Simulation summary

The initial uptake of RuO4 after the inhibitor butyl(dimethylamino)dimethylsilane (100 Pa; a layer with a one-molecule gap in each cell wherever it stays, which leaves SiOCH with none) on bare Ru(0001) surface versus a methylated amorphous SiO2 surface used to model SiOCH, with 2.8 Si-CH3 and 1.4 OH per nm² (P_prec = 10 Pa) was studied in transition-state theory on optB88-vdW//r2SCAN+rVV10 (no better than guessing on published processes) (remark: r2SCAN+rVV10 missed its lab check on sticking probabilities; first steps on ideal surfaces, not a film's selectivity; one patch of a glass that a learned potential made; the slab may have a lower form; this approach missed its lab check on selectivity; uptake on Ru(0001) may be too high; uptake on SiOCH may be too low), where its base-10 logarithm of the uptake rate on Ru(0001) relative to SiOCH at 150 °C equals 12.0, its base-10 logarithm of the uptake rate on Ru(0001) relative to SiOCH at 250 °C equals 10.5 and its base-10 logarithm of the uptake rate on Ru(0001) relative to SiOCH at 350 °C equals 9.5.